First-principles data

a Se vacancy with added O near the interface of amorphous Al₂O₃ on monolayer WSe₂ (z = 1.6 Å into the WSe₂ monolayer, with z = 0 at interface 1) was studied in HSE06+D3(BJ) (remark: one site in one model; this method missed its lab check), where its isotropic W-183 hyperfine coupling constant of the atom with the largest spin density, charge state -1 equals 18.1 MHz.